Simulation summary

- bare W(110), reaction [C5H7O2]* + Hf(MeCp)2Me(OMe) → Me* + [C5H7O2]Hf(MeCp)2(OMe)* (Hf(MeCp)2Me(OMe) = methoxo(methyl)bis(methylcyclopentadienyl)hafnium) at a full inhibitor layer of acetylacetone (enol) (bound by Hacac → C5H7O2* + ½ H2; 2.7 per nm²), 1.48 nm² cell, gas at 10 Pa: transition-state theory on rev-vdW-DF2//r2SCAN+rVV10 (remark: not checked against measurements; an unconfirmed saddle; with estimated vibrations) log10 of the surface reaction rate constant relative to the adsorbed state, k in s⁻¹, T = 250 °C -16.4
- surface reaction Al(N(CH3)2)(CH3)(ads) → Al(CH3)(ads) + N(CH3)2(ads) on Al3Sc(111), Al/Sc-terminated: rev-vdW-DF2 (remark: this method puts whole depositions too far uphill) ΔE_rxn (species adsorbed separately) 0.37 eV